{"compound": "LiCaAl3N4", "space_group": "I41/a", "method": "DFT-r2SCAN", "lattice thermal conductivity in its best direction at 300 K by the Boltzmann equation in r2SCAN [W/(m K)]": 5.17}
{"compound": "YNiGa₄", "space_group": "Cmcm", "method": "DFT-r2SCAN", "bulk modulus [GPa]": 98}
{"compound": "L21 Fe₂CrAl", "method": "DFT-r2SCAN", "calculated band gap [eV]": 0.00}
{"compound": "Rb2Cd(CO3)2", "space_group": "R-3m", "method": "DFT-r2SCAN", "density [g/cm³]": 4.26, "energy above competing phases [meV/atom]": 9, "cohesive energy [eV/atom]": 4.87}
{"compound": "PbLa₃O₆(11-20) slab", "space_group": "R-3", "method": "DFT-r2SCAN", "surface energy [J/m²]": 0.84}
{"compound": "PdBi", "space_group": "P6₃/mmc", "method": "r2SCAN, with independent particles", "film's extinction coefficient k at 248 nm": 1.87, "film's refractive index n at 248 nm": 1.34}
{"compound": "ZnHfN2", "space_group": "Pna21", "system": "(210) surface", "method": "DFT-r2SCAN", "remark": "perhaps lowered by a distortion", "surface energy [J/m²]": 1.77}
{"compound": "rhombohedral LaAlO3", "space_group": "R-3c", "method": "r2SCANh", "static dielectric constant": 25.9, "observed": "static permittivity 23 (perovskite, ceramic, at microwave frequency)"}